Simulation summary

We ran r²SCAN on SrCaAu2As2 in No. 58 and found that its density is 7.87 g/cm³, its energy above competing phases is 10 meV/atom, its cohesive energy is 3.76 eV/atom and its states at Fermi level is 0.03 per eV per atom.